Computed values

* θ-TaN: PBEsol (remark: without LO-TO splitting) ω_max(Γ) 554 cm-1